First-principles data

crystal, case, method, remark, reaction threshold energy from thermochemistry at 0 K [eV]
gas-phase DI process e⁻ + WF5(NCO) → 2e⁻ + WF5⁺ + NCO, -, B2GP-PLYP-D3(BJ)//ωB97X-D3(BJ), not checked against measurements, 12.95
electron-induced loss of a singly charged chlorine cation from gas-phase WCl2Br leaving neutral WClBr and 2 free electrons, -, r²SCAN-D4//ωB97X-D3(BJ), not checked against measurements; a ground state's spin is unsure, 17.54
gas-phase dissociative ionization e⁻ + tmeda → (CH3)2NCHCH2N(CH3)2 + H⁺ + 2 e⁻, parent molecule: tetramethylethylenediamine, B2GP-PLYP-D3(BJ)//ωB97X-D3(BJ), this method's mean absolute error is over its lab check's limit, 17.27
dissociative attachment process e + SeCl4 → Cl + SeCl3⁻ in the gas phase, -, B2GP-PLYP-D3(BJ)//ωB97X-D3(BJ), not checked against measurements, -2.13
gas-phase ion-pair formation e⁻ + Me2SO → CH3SO⁻ + CH3⁺ + e⁻, parent molecule: dimethyl sulfoxide, CCSD(T)//ωB97X-D3(BJ), not checked against measurements, 11.02
gas-phase ion-pair formation e⁻ + Y(OMe)3 → Y(OMe)2⁺ + OCH3⁻ + e⁻, -, PBE0-D3(BJ)//ωB97X-D3(BJ), not checked against measurements, 8.58
the gas-phase dissociative ionization e⁻ + GeCl4(NH3) → GeCl4⁺ + NH3 + 2 e⁻, -, r²SCAN-D4//ωB97X-D3(BJ), not checked against measurements, 11.25
the gas-phase dissociative ionization e⁻ + CH2I2 → CHI2 + H⁺ + 2 e⁻, -, r²SCAN-D4//ωB97X-D3(BJ), -, 17.46